Formula  Case  Method  Remark  Enthalpy change from the free reactants at 298 K [kJ mol⁻¹]
precursor complex in the gas-phase ligand metathesis of IrCl3 with Si2H6 giving IrHCl2 and SiH3SiH2Cl  total spin 1  PW6B95-D3(BJ)//ωB97X-D3(BJ)  not checked against measurements; a run didn't converge; strong spin-orbit coupling is left out  -128.7
product complex for the gas-phase protonolysis reaction Co(CH2CHCH2)(CO)3 + CH3OH → Co(CH3O)(CO)3 + CH3CHCH2  singlet state  ωB97M-V//ωB97X-D3(BJ)  not checked against measurements  11.6
intermediate of the gas-phase abstraction MoO2I2 + SiH3 → MoO2I + SiH3I  doublet, with both the old and the new bonds, off the path  r²SCAN-D4//ωB97X-D3(BJ)  not checked against measurements  -64.3
pre-reactive complex in the gas-phase reaction of TiI4 with CH3CH(CH3)OH forming Ti(CH3CH(CH3)O)I3 and HI  singlet state  PBE0-D3(BJ)//ωB97X-D3(BJ)  not checked against measurements  -49.9
precursor complex in the gas-phase ligand metathesis of AlCl3 with SiH(CH3)3 giving AlHCl2 and SiCl(CH3)3  singlet state  PW6B95-D3(BJ)//ωB97X-D3(BJ)  not checked against measurements  -62.9
intermediate of the gas-phase ligand exchange Pt(MeCp)(CH3)3 + AlH(CH3)2 → PtH(MeCp)(CH3)2 + Al(CH3)3  spin multiplicity 1, containing both the breaking and the forming bonds  PBE0-D3(BJ)//ωB97X-D3(BJ)  not checked against measurements  -43.2
product complex (PC) of Si(CH3)3(OCH3)(g) + HOSiH2OSiH2OH(g) → Si(CH3)3(OSiH2OSiH2OH)(g) + CH3OH(g)  singlet; path: proton relay through the neighboring OH; second reactant: a molecular model of a pair of neighbouring silanols; surface modeled: silica  PW6B95-D3(BJ)//ωB97X-D3(BJ)  not checked against measurements  -66.3
the reactant complex of the gas-phase abstraction Pt(MeCp)(CH3)3 + OH → Pt(cyclo[C(CH2)CHCHCHCH])(CH3)3 + H2O  doublet  r²SCAN-D4//ωB97X-D3(BJ)  not checked against measurements  -25.4
reactant complex for gas-phase abstraction from ZrCl4 by SiCl3 to give ZrCl3 and SiCl4  multiplicity: doublet  PW6B95-D3(BJ)//ωB97X-D3(BJ)  not checked against measurements  -26.9
product complex of the gas-phase protolysis Sc(N(CH3)2)3 + HCl → Sc(N(CH3)2)2Cl + HN(CH3)2  singlet state  PW6B95-D3(BJ)//ωB97X-D3(BJ)  not checked against measurements  -258.2
complex of WO(C2H5)Cl3 with Zn(C2H5)Cl formed when WOCl4 and Zn(C2H5)2 exchange ligands in the gas phase  singlet state  r²SCAN-D4//ωB97X-D3(BJ)  not checked against measurements  -118.4
the product complex of the gas-phase ligand exchange SnCl4 + Zn(C2H5)2 → Sn(C2H5)Cl3 + Zn(C2H5)Cl  singlet  PW6B95-D3(BJ)//ωB97X-D3(BJ)  not checked against measurements  -149.5